## Ag substituting for Al at the Σ5 (310)[001] symmetric tilt grain boundary in CsCl-type RhAl, substituting on the most open Al site, one solute atom per 0.84 nm²
r²SCAN results
remark: not checked against measurements
impurity segregation energy with respect to a substitutional lattice site in bulk RhAl (negative if bound): -0.61 eV